HSE06 gives Cr1 H1 O4 Ti1 (space group #26) a largest absolute integrated magnetization in any Cr atomic sphere of 2.42 μ_B.